Computed values

Formula; Symmetry; System; Functional; Remark; Highest phonon wavenumber at q = 0 (without LO–TO splitting) [cm⁻¹]
B2AsN; P-4m2, tetragonal; biaxial ε_∥ = +0.5%, (001) plane; SG4; without LO-TO splitting; 828